DFT results

alpha-Al2O3 in R-3c, Ga on Al's site next to a vacancy of Al, charge -2, spin 1/2, about C1 symmetry, nucleus: O with 3 Al at 1.86 to 2.00 Å, with the most spin; r2SCAN on HSE06 geometries; nuclear quadrupole coupling constant of ¹⁷O: -11.0 MHz; Voronoi spin population of the atom: 0.694 electrons
bixbyite In2O3 in Ia-3, Cd on In's site, charge +1, spin 1, on the In site with 6 O at a mean 2.19 Å, about C2 symmetry, nucleus: O with 3 In at 2.16 to 2.19 Å and 1 Cd at 2.25 Å, 2.84 Å from the atom with the most spin, mean of 2 alike; r2SCAN on HSE06 geometries (remark: a lower, rearranged state exists); nuclear quadrupole coupling constant of ¹⁷O: -2.61 MHz; Voronoi spin population of the atom: 0.142 electrons
baddeleyite (ZrO2), lead dopant on a zirconium site (Pb_Zr), charge -1, spin 1/2, about C1 symmetry, nucleus: O with 3 Zr at 2.13 to 2.23 Å and 1 Pb at 2.38 Å, 2.38 Å from the atom with the most spin; r2SCAN on HSE06 geometries (remark: this charge is never the stable one); nuclear quadrupole coupling constant of ¹⁷O: -1.04 MHz; Voronoi spin population of the atom: 0.070 electrons
monoclinic HfO2 in P2_1/c, No. 14, lead dopant on a hafnium site (Pb_Hf), charge -1, spin 1/2, about C1 symmetry, nucleus: O with 2 Hf at 1.99 to 2.08 Å and 1 Pb at 2.16 Å, 2.16 Å from the atom with the most spin; r2SCAN on HSE06 geometries (remark: this charge is never the stable one); nuclear quadrupole coupling constant of ¹⁷O: -1.83 MHz; Voronoi spin population of the atom: 0.099 electrons